DFT results

KLiCdO2 (C2/m) by GGA-PBEsol => computed Eg (direct) 1.326 eV